Calculations on gaseous SnH3Ph (name: trihydrido(phenyl)tin) with ωB97X-D3(BJ) yield a center–ligand internuclear distance R(Sn–H) of 1.706 Å, a center–ligand internuclear distance R(Sn–C) of 2.120 Å, a narrowest C–Sn–H angle of 108 deg, a maximum bond angle θ(C-Sn-H) of 111 deg, a smallest angle between two Sn–H bonds at the same Sn atom of 108 deg and a largest ∠H–Sn–H of 110 deg.